DFT results

A substitutional titanium impurity at the gallium site (Ti_Ga) in gallium monosulfide (space group R-3m) (Ti doping level: 7.14%) was studied in r2SCAN+D3(BJ), where its lattice parameter along the a axis equals 3.609 Å, its c-axis lattice parameter equals 23.08 Å, its ⟨d⟩ from the doped site to its 4 NNs equals 2.414 Å and its ΔV_atom/V_atom equals 0.514 %.
A substitutional palladium impurity at the gold site (Pd_Au) in La2AuIn8 (space group P4/mmm) (sublattice concentration 1/4) was studied in r2SCAN+SOC, where its energy of substitution equals -0.80 eV.
Within GGA-PBEsol, a film with its surfaces parallel to the (11-20) planes of titanium sesquioxide (about 8 Å thick, with selenium in place of the outermost oxygen) is found to have a mean nearest-neighbor separation of 2.058 Å, a height difference Δz between the highest and lowest atoms of 8.411 Å and a distance from a substituent to the closest unsubstituted atom of the slab of 2.490 Å.
A film with its surfaces parallel to the (101) planes of TaAl6 (~8 Å thick ({771} of the parent cubic lattice), outermost Al replaced by Cu) was studied in HSEsol, where its calculated band gap equals 0.00 eV.
Within WC, the (010) facet of RbBeCl3 (space group Cmc2_1) (d_slab = 20.6 Å) (remark: doubtful: it includes the strain energy of another functional's geometry) is found to have a surface formation energy of 0.09 J/m2.
ordered W0.6Mo0.4Ge0.4Si1.6 (space group C2/m) was studied in r²SCAN, where its calculated band gap equals 0.00 eV.
Within PET-MAD-S 1.6 (machine-learned potential), La2Os4GaCu3C2 (space group I4mm) is found to have a volume per atom of 15.6 Å3/atom.
Within MACE-MPA-0 (machine-learned potential), the (11-20) facet of Ag6Cu (space group R-3) (d_slab = 7.5 Å) is found to have a surface formation energy of 0.88 J/m2.